## ordered Ta0.5Nb0.5N (Ama2), biaxially strained by +1.6% in the (100) plane
DFT (PBE) results
strain energy per atom: 12.43 meV/atom
average of the two in-plane principal stresses (tension taken as positive): 11.29 GPa

## ordered Sn0.5Si0.5O2 (C2), (001) plane strained biaxially by -3%, remaining dimensions unchanged
DFT (PBE) results
strain energy per atom: 6.456 meV/atom
average of the two in-plane principal stresses (tension taken as positive): -1.577 GPa

## Rb4NCl (C2/m), (001) plane strained biaxially by -3.6%, remaining dimensions unchanged
PET-OMat-S (machine-learned potential) results
remark: doubtful: it relaxed to a cell whose proportions differ from the given one's by over 8%
strain energy per atom: 2.656 meV/atom
average of the two in-plane principal stresses (tension taken as positive): -0.219 GPa

## MgZnO2 (P-4m2), -1.2% biaxial strain in the (001) plane
MACE-MPA-0 (machine-learned potential) results
strain energy per atom: 1.170 meV/atom
average of the two in-plane principal stresses (tension taken as positive): -1.318 GPa

## Li3N (P6/mmm), +1% biaxial strain in the (0001) plane, other dimensions held
PET-OMAD-S+D3(BJ) (machine-learned potential) results
strain energy per atom: 0.988 meV/atom
average of the two in-plane principal stresses (tension taken as positive): 1.548 GPa

## ScIn2GaN4 (P3m1), +1.2% biaxial strain in the (0001) plane
CHGNet 0.3.0 (machine-learned potential) results
strain energy per atom: 1.856 meV/atom
average of the two in-plane principal stresses (tension taken as positive): 1.678 GPa

## BaZnOS (Cmcm), +1.2% biaxial strain in the (100) plane
DFT (PBEsol) results
strain energy per atom: 1.790 meV/atom
average of the two in-plane principal stresses (tension taken as positive): 1.523 GPa

## EuH2 (Pnma), biaxially strained by +0.75% in the (001) plane
SevenNet-l3i5+D3(BJ) (machine-learned potential) results
strain energy per atom: 0.369 meV/atom
average of the two in-plane principal stresses (tension taken as positive): 0.602 GPa

## HfGeTi2O8 (P2), biaxially strained by +1.2% in the (001) plane
r2SCAN meta-GGA results
strain energy per atom: 3.117 meV/atom
average of the two in-plane principal stresses (tension taken as positive): 3.697 GPa

## GeSi3 (Fmm2), -2% biaxial strain in the (100) plane
GFN1-xTB (tight binding) results
strain energy per atom: 7.873 meV/atom
average of the two in-plane principal stresses (tension taken as positive): -2.628 GPa

## ordered In0.5Ga0.375Al0.125N (P3m1), (11-20) plane strained biaxially by -1.5%, remaining dimensions unchanged
GFN1-xTB (tight binding) results
strain energy per atom: 4.521 meV/atom
average of the two in-plane principal stresses (tension taken as positive): -3.337 GPa

## zinc-blende InP (F-43m), +1% biaxial strain in the (001) plane
SCAN results
strain energy per atom: 1.290 meV/atom
average of the two in-plane principal stresses (tension taken as positive): 0.955 GPa